Calculated properties

Formula & Symmetry & Case & Method & Remark & Result \\
\hline
4H-SiC & - & complex formed by a B-on-Si substitution and a S-on-C substitution, 4H polytype, charge 0, spin 1/2, on the hexagonal site of C and the hexagonal site of Si, about Cs symmetry, nucleus: Si with 4 C at 1.88 to 1.90 Å, 2.83 Å from the atom with the most spin & PBEsol on HSE06 geometries & the cell is far too small for this state; sensitive to the k-mesh; the isotropic part lacks core polarization & isotropic ²⁹Si hyperfine coupling a 0.84 MHz; axial ²⁹Si hyperfine coupling b (A∥ = a + 2b) -1.73 MHz \\
a single F adatom on Al(110) & - & - & transition-state theory on r2SCAN+rVV10 & this method missed its lab check on barriers & rate per path of hopping in the second easiest direction (25 °C) 920 s⁻¹; rate per path of hopping in the second easiest direction (100 °C) 69000 s⁻¹; rate per path of hopping in the second easiest direction (250 °C) 9.8e+06 s⁻¹; rate per path of hopping in the second easiest direction (400 °C) 1.5e+08 s⁻¹ \\
gaseous Te(NEtMe)2 & - & name: bis(ethylmethylamido)tellurium & ωB97M-V//ωB97X-D3(BJ) & - & Te 5p share of the orbital emptied by vertical ionization 90 %; root-mean-square radius of the orbital emptied by vertical ionization 1.7 Å \\
monoclinic HfO$_2$ & P2$_1$/c & complex formed by a Sr-on-Hf substitution and a Zr-on-Hf substitution, charge -1, spin 1/2, about C1 symmetry, nucleus: O with 2 Hf at 2.03 to 2.10 Å, 1 O at 2.09 Å and 1 Sr at 2.37 Å, with the most spin & r2SCAN on HSE06 geometries & - & quadrupole coupling eQVzz/h of ¹⁷O -8.48 MHz; net spin on the atom (in its Voronoi cell) 0.534 electrons \\
InAlP2 & P-4m2 & Mg on In's site & r2SCAN & - & unpaired electrons (charge 0) 1; unpaired electrons (charge -1) 0.0; local moment on the Mg atom (charge 0, in its PAW sphere) 0.01 μB \\
Si(CH$_3$)$_3$(N(C(CH$_3$)(NCH$_3$))(CH$_3$))* → Me-amd* + Si(CH$_3$)$_3$* on Co(0001) & - & Me-amd: N,N'-dimethylacetamidinate & rev-vdW-DF2 & this method missed its lab check & activation barrier from the adsorbed reactant 0.93 eV; energy of the transition state relative to the gas-phase reactant -0.46 eV \\
aqueous cleavage of the Si-As bond of SiH2(OH)-AsH2 (a cluster model of arsenic-doped silicon) by OH⁻ with N(CH3)4⁺ & - & reactants plus 3 explicit H2O, preformed etchant complex conc. 1 M, associative mechanism & B3LYP-D4/C-PCM & this method missed its lab check & Gibbs energy rise at 25 °C (between the two points that set ωB97M-V's barrier) 70.9 kJ/mol \\
gas-phase adduct of Mo(CO)₅ with HBr preceding oxidative addition to form MoHBr(CO)₅ & - & singlet & r2SCAN-D4//ωB97X-D3(BJ) & not checked against measurements & enthalpy at 298 K relative to the separated reactants -58.4 kJ/mol \\
anatase TiO2 & I41/amd & Fe on Ti's site, net spin 4 μB at charge +2 and 3 μB at charge +1 & HSE06 & the same atoms are lower as another defect; the spin is unsure; the carrier changes its orbital on the way; from an extrapolated curve; such barriers missed their lab check, and real ones can be far lower & classical capture barrier from the configuration-coordinate curves (electron capture at charge +2) 0.65 eV \\
Ge & - & Ti at an interstitial site, at the measured lattice, charge +2, spin 1, about C3v symmetry, nucleus: Ge with 4 Ge at 2.44 to 2.57 Å and 1 Ti at 2.58 Å, 2.58 Å from the atom with the most spin, mean of 3 alike & DD-PBE0 on HSE06 geometries & the isotropic part lacks core polarization & isotropic ⁷³Ge hyperfine coupling a 3.55 MHz; axial ⁷³Ge hyperfine coupling b (A∥ = a + 2b) 0.22 MHz \\
rock salt-type AlN:Mg,Zr (25% Mg, 25% Zr, relative to all cations) & - & zero pressure, one Al$_{24}$Mg$_{12}$Zr$_{12}$N$_{48}$ SQS & HSE06 on r2SCAN+rVV10 geometries & not checked against measurements & highest filled level relative to the wurtzite phase's (aligned at the anions) -0.17 eV; lowest empty level relative to the wurtzite phase's (aligned at the anions) -0.64 eV \\
rearranged form of bare β-Si3N4(0001), after replacing 4.0 N per nm² by 3 Br each & - & reaction N(surface) + 3 HBr(g) → 3 Br(surface) + NH3(g), 1.50 nm² cell & r2SCAN+rVV10 & not checked against measurements; a rebuilt layer, which a real surface needn't reach; its edge-sharing tetrahedra may be unusually reactive & mean reaction energy (from zero up to this coverage) -3.23 eV; mean reaction energy (from 2.7 per nm² up to this coverage) 0.38 eV \\
thermal ALD of molybdenum films on Mo(111) from MoCl$_4$, with HCOOH as the second reactant & - & doses: 10 Pa for 2 s then 100 Pa for 10 s, with 5 s purges & a mean-field microkinetic model on r2SCAN+rVV10//rev-vdW-DF2 (worse than guessing on published processes) & this model missed its lab check; saturation is unsure, as dense layers rebuild the surface; no growth of Mo; that may be false, as this functional puts deposition too far uphill & net Mo growth per cycle (100 °C) 0.00 atoms/nm² \\
the gas-phase ion-pair formation e⁻ + AsMe2(OtBu) → AsMe2⁻ + OtBu⁺ (rearranged) + e⁻ & - & - & B2GP-PLYP-D3(BJ)//ωB97X-D3(BJ) & not checked against measurements & thermochemical threshold energy at 0 K 8.39 eV \\
gaseous GeMe3(SMe) & - & name: (methanethiolato)trimethylgermane & binary-encounter-Bethe (BEB) theory on G0W0 levels//ωB97X-D3(BJ) & not checked against measurements & electron-impact ionization rate coefficient (Maxwellian electrons, kT = 2 eV) 7.2e-16 m³/s; electron-impact ionization rate coefficient (Maxwellian electrons, kT = 3 eV) 5.3e-15 m³/s; electron-impact ionization rate coefficient (Maxwellian electrons, kT = 5 eV) 3.2e-14 m³/s; electron-impact ionization rate coefficient (Maxwellian electrons, kT = 10 eV) 1.6e-13 m³/s \\
hexagonal La2O3 & P-3m1 & Ge on La's site next to interstitial O, charge +2, spin 1/2, about C1 symmetry, nucleus: O with 4 La at 2.35 to 2.41 Å and 1 O at 2.57 Å, 2.57 Å from the atom with the most spin & PBEsol on HSE06 geometries & - & isotropic ¹⁷O hyperfine coupling a -6.14 MHz; axial ¹⁷O hyperfine coupling b (A∥ = a + 2b) -10.6 MHz; net spin on the atom (in its Voronoi cell) 0.068 electrons \\
homogeneous gas-phase protolytic reaction between In(CH$_3$)I$_2$ and HI producing InI$_3$ and CH$_4$ & - & - & PW6B95-D3(BJ)//ωB97X-D3(BJ) & the same calculation in ωB97M-V missed its lab check on activation energies & activation enthalpy at 298 K (from separated reactants, singlet path) 45.8 kJ/mol \\
a-In–Ga–Zn–O with cation ratio In:Ga:Zn = 2:3:1 & - & O atom (bonded to 1 In and 2 Ga; 3.11 Å from the defect) at an O vacancy (charge +2; the missing O was bonded to 2 In, 1 Ga and 1 Zn; nearest metals In at 2.3 Å, In at 2.6 Å, Zn at 2.7 Å, Ga at 2.7 Å and In at 3.4 Å) & LAK on r2SCAN geometries & such values missed their lab check; a learned potential made the glass & quadrupole coupling C_Q of ¹⁷O 4.55 MHz \\
α-cristobalite SiO$_2$(101) at a single-silanol coverage of 4.9 groups/nm² & - & etch step (*CH2)SiF3 + H2O(g) → *CH3 + SiF3(OH)(g) (H2O breaking the last Si-C back bond), simulation box with 1.63 nm² in-plane area & r2SCAN+rVV10 & not checked against measurements & adsorption energy before reaction (negative if bound) -0.61 eV; reaction energy (from the separated reactants to the separated products) -0.66 eV; reaction energy (from the separated reactants to the separated products, at the best site found) -0.72 eV; reaction energy (from the separated reactants to the adsorbed products, before desorption) -1.35 eV; desorption energy of the gaseous product 0.69 eV \\
Si$_2$H$_6$* → SiH$_3$SiH$_2$* + H* on Cl-precovered Co/Si-terminated CoSi(100) (8.5 Cl/nm²) & - & slab area 1.17 × 10⁻¹⁴ cm² per cell & r2SCAN+rVV10//rev-vdW-DF2 & not checked against measurements; the surface itself rearranges; it may split as it lands; the layer rearranges into a higher form than its reference, and a lower one may exist; the slab's lower magnetic state isn't used & reaction energy (each species adsorbed separately) 0.27 eV \\
monoclinic ZrO2 & P21/c & Ga on Zr's site next to Nb on Zr's site, in its lowest form at each charge & r2SCAN & not checked against measurements & relaxation volume (charge -1, Fermi level at the valence band top) -2.9 Å³; relaxation volume (charge -1, Fermi level at the conduction band bottom) -3.0 Å³ \\
HfSi(210) surface step from Si$_2$H$_6$* + I* to SiH$_3$SiH$_2$* + HI* (reaction on the Si-terminated slab, bulk cell b < c < a) & - & - & harmonic transition-state theory on optB88-vdW//rev-vdW-DF2 & the same calculation in rev-vdW-DF2 missed its lab check on barriers; an adsorbate has partly split; the barrier may be too low, as DFT didn't follow the whole path; the barrier may be far too high, as the path may not begin at the reactant's lowest pose & log10 of the forward rate constant in s⁻¹ (200 °C, per site at unit coverages) -4.0; log10 of the forward rate constant in s⁻¹ (300 °C, per site at unit coverages) -0.8; log10 of the forward rate constant in s⁻¹ (400 °C, per site at unit coverages) 1.5; log10 of the backward rate constant in s⁻¹ (300 °C, per site at unit coverages) 9.0 \\
reaction Ru(dmbd)* → Ru(CH3C(CH)C(CH2)CH3)* + H* on Ru/Si-terminated CsCl-type RuSi(110) precovered with 14.4 Si per nm² & - & 0.97 nm² cell, dmbd: 2,3-dimethylbutadiene & harmonic transition-state theory on optB88-vdW//rev-vdW-DF2 & the same calculation in rev-vdW-DF2 missed its lab check on clean surfaces' barriers; the surface itself rearranges; an adsorbed state may be short-lived; the barrier may be too high, as the path starts above the reactants' lowest state; the layer rearranges into a higher form than its reference, and a lower one may exist; the barrier may be too low, as DFT didn't follow the whole path & log10 of the backward rate constant in s⁻¹ (300 °C, per site at unit coverages) -1.1 \\
interstitial Cl in amorphous In-Ga oxide (In:Ga = 1:5) & - & mean over sites, Fermi level at the conduction band minimum, against ½Cl2 & HISS & a learned potential made the glass; not checked against measurements & formation energy (charge -1) -1.43 eV \\
GaN & - & complex formed by a Li-on-Ga substitution and an O-on-N substitution, charge 0, spin 1/2, about Cs symmetry, nucleus: Ga with 4 N at 1.93 to 1.95 Å, 1.94 Å from the atom with the most spin & HSE06 & the isotropic part lacks core polarization & principal ⁶⁹Ga hyperfine value (smallest in size) -97.1 MHz; principal ⁶⁹Ga hyperfine value (middle in size) -98.9 MHz; principal ⁶⁹Ga hyperfine value (largest in size) -101 MHz \\
bare Cu(111) surface & - & band of the antisymmetric Mo-C stretch of C bonded to Mo and O (3 modes per cell) at the reacting site after the step Mo(CO)6 → Mo(CO)5* + CO*, computational cell 0.9 nm² in area & r2SCAN+rVV10 & not checked against measurements; the product may have lower forms & infrared intensity (per cell, field normal to the surface) 0.0 km/mol \\
hydrogen-passivated Si(100)-2×1 surface with one hydrogen atom on each dimer atom & - & etch step (*Si)2(*SiH)Si• + CH3F(g) → (*Si)2(*SiH)SiF + CH3(g) (the dangling bond taking F from CH3F), simulation box with 1.18 nm² in-plane area & HSE06-D3(BJ)//r2SCAN+rVV10 & its k-points omit Γ, so the gap may be too wide & lowest unoccupied level of the slab (after the step, with any gaseous product gone, relative to vacuum) -3.61 eV \\
hafnon (HfSiO$_4$) & - & complex formed by a La-on-Hf substitution and the O vacancy, charge +2, spin 1/2, about C1 symmetry, nucleus: O with 1 Si at 1.65 Å and 2 Hf at 2.16 to 2.28 Å, 2.28 Å from the atom with the most spin & r2SCAN on HSE06 geometries & the defect's images may have set the spin's place & quadrupole coupling eQVzz/h of ¹⁷O 3.49 MHz; net spin on the atom (in its Voronoi cell) 0.296 electrons \\
reaction Ir(EtCp)(chd)* + O* → Ir(cyclo[C(CH2CH2)CHCHCHCH])(chd)* + OH* on Ir(100) & - & chd: 1,3-cyclohexadiene & rev-vdW-DF2 & this method missed its lab check; an adsorbed state has a lower form, perhaps behind a barrier & activation barrier from the separately adsorbed reactants 1.12 eV \\
orthorhombic perovskite PbZrO$_3$ & Pbam & Li at an interstitial site & HSE06 & the carriers may be the host's own; a lower state may be missing; a further charge may be stable; this method missed its lab check & only stable charge 1 e \\
copper substituting for gallium together with added hydrogen near the amorphous HfO$_2$/amorphous InGaZnO$_4$ interface & - & a-InGaZnO$_4$ side of interface 1, d = 3.1 Å & r2SCAN & one site in one model; the glass itself may hold the carrier; not checked against measurements & transition level above valence band of amorphous InGaZnO4 (+1/0) 0.60 eV \\
Mn interstitial in a-Si$_3$N$_4$ & - & charge q = +1, average of all cells & r2SCAN+rVV10 on r2SCAN geometries & not checked against measurements; a learned potential made the glass; the guest binds to a flaw of the glass in some cells; a lower path may be missing & barrier to migrate 10 Å from its lowest site 3.55 eV \\